Calculated properties

With HSE06, we obtain for SnPdTh [F-43m] a computed VBM–CBM gap of 0.6 eV.